Simulation summary

When Mo2Pt2Se7Te (P3m1) is calculated with r2SCAN+rVV10 (remark: doubtful: a missing or small moment may come from starting with too little spin, or none), the formation energy is -0.37 eV per atom.